Calculated properties

At the PBE level, orthorhombic Bi₈AuSb (C222, No. 21) (on the lattice of AuSn8Sb) shows a mean nearest-neighbor separation of 2.976 angstrom and an average distance from the Bi site to its 6 nearest neighbors of 3.182 angstrom.
According to LDA, tetragonal Mn₄SeTe₃ (P4mm, No. 99) (remark: not the ground state) has a net spin moment of 0.7 μB per atom.
At the r²SCAN+D3(BJ)-ATM level, tetragonal Zn₂SSe (P4̄m2, No. 115) shows a compression modulus of 74 GPa.
At the rSCAN level, Al4PAs2Sb (Cm) (on the lattice of Ga4PAs2Sb) shows a calculated direct band gap of 1.268 eV.
According to PET-OMat-S (machine-learned potential), CuMnSb (I-4m2) (-2% uniaxial strain along [001]) has a ΔE vs. the undeformed cell of 1.144 meV per atom and a uniaxial stress (+ tensile, − compressive) of -0.957 GPa.
At the vdW-DF-cx level, CsCl-type AlNi shows an electronic DOS in a window of about ±0.2 eV centered on the Fermi energy of 0.410 states/eV per atom.
At the PBEsol level, trigonal GaSc₂Y₃N₆ (P3m1, No. 156) (-1.6% biaxial strain in the (11-20) plane) shows a calculated bandgap energy of 0.2 eV.
According to r²SCAN, rhombohedral VErC₂ (R3̄m, No. 166) has an electronic density of states at the Fermi level N(EF) of 0.227 states/eV per atom, an avg. Fermi velocity vF of 4.453 10⁵ m/s, a spin polarization near the Fermi level of -8.72 % and a largest single-site spin moment (m_max) of 2.973 Bohr magnetons.
According to revTPSS, trigonal SnAu₃Pd (P3m1, No. 156) has an electronic DOS in a window of about ±0.2 eV centered on the Fermi energy of 0.415 states/eV per atom.
According to LDA, monoclinic MoNbO₄ (C2/m, No. 12) (remark: doubtful: it includes the strain energy of another functional's geometry) has a formation energy of -2.7 eV per atom.
At the PBE level, orthorhombic PtTiSi₄ (F222, No. 22) (at 20 GPa) shows an electronic DOS in a window of about ±0.2 eV centered on the Fermi energy of 0.545 states/eV per atom.
At the PBEsol level, MgPb (P-6m2) shows a V/N of 26 Å3/atom.
According to LDA, monoclinic Ta₂W₂Ge₃Si₅ (Pm, No. 6) (remark: doubtful: it includes the strain energy of another functional's geometry) has a formation energy of -0.3 eV per atom.
According to MACE-MPA-0 (machine-learned potential), tetragonal Bi₂Sr₄O (I4/mmm, No. 139) has a V/N of 32 Å3/atom.
According to HSE06@PBE, cubic TaBiBa₂S₆ (Fm3̄m, No. 225) (at 4 GPa) has a calculated direct band gap of 1.891 eV.
According to WC, tetragonal Pd₂Co₃Fe₅ (P4/mmm, No. 123) has an electronic DOS in a window of about ±0.2 eV centered on the Fermi energy of 0.664 states/eV per atom, a spin polarization near the Fermi level of -56.30 % and a largest single-site spin moment (m_max) of 2.841 Bohr magnetons.
At the PBE level, Ba3ZrSn2O9 (Cmmm) (-2.25% biaxial strain in the (001) plane, other dimensions held) shows an electron band mass of 0.32 m₀.
According to PET-OMat-S (machine-learned potential), trigonal Sn₃C₂Ge (P3m1, No. 156) has a minimum optical phonon frequency ω_min at the Γ point (imaginary modes negative) of 19.70 cm^-1.
According to MACE-MPA-0 (machine-learned potential), trigonal Al₂LuScO₆ (P3̄m1, No. 164) has a Voigt–Reuss–Hill shear modulus of 97.75 GPa, an E_Hill of 249.0 GPa, an elastic tensor component C11 of 289.7 GPa, an elastic tensor component C12 of 128.8 GPa, an elastic tensor component C13 of 136.0 GPa and an elastic tensor component C33 of 268.1 GPa.
According to PBE, rhombohedral SnZn₂GeO₆ (R3, No. 146) (+1.5% biaxial strain in the (0001) plane) has a direction-averaged hole mass mh (harmonic mean) of 3.487 m₀, a ΔE vs. the undeformed cell of 5.503 meV per atom and an average in-plane stress (tensile positive) of 5.356 GPa.
At the PBE level, monoclinic In₂CuNi (P2/m, No. 10) shows an electronic DOS in a window of about ±0.4 eV centered on the Fermi energy of 0.359 states/eV per atom.
At the PBE level, a 2D form of GeYSbTe₄ (remark: doubtful) shows an ionization potential of 3.7 eV.
According to LDA, SnSiGeO6 (P2) has a formation energy of -2.2 eV per atom.
As measured, unstrained CdS (P63mc) has a band gap of 2.4 eV (295 K). According to r²SCAN, wurtzite CdS (P63mc) (+2% biaxial strain in the (0001) plane) has a calculated bandgap energy of 1.3 eV.
At the PBE level, PbSi4C5 (I-4) shows a V/N of 12 Å3/atom.
According to HSE06@PBE, tetragonal ZrHfSi₂O₈ (I4̄m2, No. 119) (+2.4% uniaxial strain along [100]) has a calculated direct band gap of 7.090 eV.
At the MACE-MPA-0 (machine-learned potential) level, Al3V3N8 (P-6) (remark: without LO-TO splitting) shows a highest Γ-point phonon frequency of 791 cm^-1.
At the r²SCAN+D3(BJ) level, HfZr2TaSe8 (C2/m) (+1.2% shear strain between [001] and [010]) (remark: doubtful) shows an electronic DOS in a window of about ±0.4 eV centered on the Fermi energy of 0.250 states/eV per atom.
According to r²SCAN, CsCl-type AlRu (remark: without LO-TO splitting) has a highest Γ-point phonon frequency of 325 cm^-1.
According to optB88-vdW, trigonal AgCo (P3m1, No. 156) (-1% biaxial strain in the (0001) plane) has a calculated bandgap energy of 0.0 eV.
According to HSE06@PBE, BiSb3SeTe5 (Cm) (-2.4% biaxial strain in the (100) plane) has a calculated direct band gap of 0.167 eV.
According to PBE, rhombohedral Ga₅In₂P₇ (R3m, No. 160) has a direction-averaged hole mass mh (harmonic mean) of 0.213 m₀.